DFT results

Within RPA@r2SCAN, monoclinic LaTlS2 (space group P2/m) (P2/m ordered phase, 67% dissimilar pairs) is found to have a total-energy difference E − E(ordered R-3m) of 228.5 meV atom⁻¹. Within AM05, tetragonal TiAg (space group P4/mmm) (remark: doubtful: it includes the strain energy of another functional's geometry) is found to have a total-energy difference E − E(ordered R-3m) of -62.29 meV atom⁻¹. Within HSE12, rhombohedral Na2BrI (space group R-3m) (P2/m ordered phase, 50% dissimilar pairs) is found to have a total-energy difference E − E(ordered R-3m) of 0.000 meV atom⁻¹. Within rev-vdW-DF2, monoclinic Zr3TaSe8 (space group P2/m) (remark: doubtful: it includes the strain energy of another functional's geometry) is found to have a total-energy difference E − E(ordered R-3m) of 5.146 meV atom⁻¹. cubic Y2BiTe (space group Fd-3m) was studied in WC (remark: doubtful: it includes the strain energy of another functional's geometry), where its total-energy difference E − E(ordered R-3m) equals 0.064 meV atom⁻¹. Within PET-OMat-S (machine-learned potential), monoclinic copper indium diselenide (CuInSe2) (space group C2/m) (P2/m ordered phase, 50% dissimilar pairs) is found to have a total-energy difference E − E(ordered R-3m) of 0.024 meV atom⁻¹. CaZrN2 (space group Imma) was studied in PET-OMAD-S (machine-learned potential), where its total-energy difference E − E(ordered R-3m) equals 123.3 meV atom⁻¹. Within vdW-DF-C09, L10 PdAu (remark: doubtful: it includes the strain energy of another functional's geometry) is found to have a total-energy difference E − E(ordered R-3m) of -16.06 meV atom⁻¹.